We ran B3LYP-D4/C-PCM with no outer waters on [La(HO2)2(OH)(H2O)3](aq) (roughly dodecahedral, singlet, ligand bound by 2 O and 2 OH, protonated at coordinated O ×2; ligand, in any protonation state: peroxide) and found that its harmonic wavenumber of the highest-frequency mode is 3836 cm⁻¹.